Computed values

compound	symmetry	system	method	remark	result
orthorhombic YbPd$_3$Pt$_2$	Cmmm, no. 65	-	r²SCAN	-	density 13.79 g/cm³; mean distance to the nearest neighbour 2.711 Å; lattice constant a 5.278 Å; lattice constant b 9.108 Å; lattice constant c 4.421 Å; mean distance from Pt to its 6 nearest neighbours 2.650 Å
ZrCuGe2	P4/nmm	-	HSEsol	-	density of states within about 0.4 eV of the Fermi level 0.307 states/eV per atom
tetragonal indium mononitride (InN)	I4/mmm, no. 139	neutral N vacancy (V$_{\mathrm{N}}$), -2.4% biaxial strain in the (001) plane, 32-atom supercell	GGA-PBEsol	-	density of states within about 0.4 eV of the Fermi level 0.133 states/eV per atom
AuAsTe	C2/m	(001) surface, 13.1 Å film	r²SCAN+D3(BJ)	doubtful: it includes the strain energy of another functional's geometry	surface energy 0.33 J/m²
orthorhombic La$_5$Si$_2$Sb	Fmmm, no. 69	Si-site Ga (Ga$_{\mathrm{Si}}$), 1/8 substitution	HSE	doubtful: this method may have relaxed the cell to another structure than the given one	density of states within about 0.4 eV of the Fermi level 0.895 states/eV per atom
monoclinic TlNbOBr$_4$	C2, no. 5	-	HSE	-	calculated band gap 1.79 eV
HfZr2Cr2N5	C2/m	(001) surface, 9.8 Å film	HSE	-	net moment 0.64 μB per atom
tetragonal AgBSe$_2$	I$\bar{4}$2d, no. 122	(110) surface, film thickness 8.0 Å	r²SCAN+D3(BJ)-ATM	-	surface energy 0.31 J/m²
tetragonal BaSr$_3$Sb$_2$O	I4mm, no. 107	-	BLYP+D3	doubtful: it includes the strain energy of another functional's geometry	energy of formation -1.89 eV per atom
monoclinic Co$_5$Cu$_3$Al$_2$	Pm, no. 6	-	vdW-DF	-	density of states within about 0.4 eV of the Fermi level 1.002 states/eV per atom; spin polarisation near the Fermi level -55.76 %; largest spin moment on one atom 1.578 μB
hexagonal Pt$_2$Te	P6$_3$/mmc, no. 194	(10$\bar{1}$1) surface, film thickness 12.6 Å	r²SCAN+SOC	-	density of states within about 0.2 eV of the Fermi level 0.503 states/eV per atom
orthorhombic ordered ZnSe$_{0.75}$Te$_{0.25}$	Pmm2, no. 25	Te-site Bi (Bi$_{\mathrm{Te}}$), 1/4 substitution	HSE06+D3(BJ)	doubtful: the moment doesn't fit the electron count, so bands are partly filled on this k-mesh	calculated widest gap near the Fermi level 1.092 eV; calculated gap between filled and empty levels 0.000 eV; net spin moment of the cell 0.500 μB; largest spin moment on one atom 0.140 μB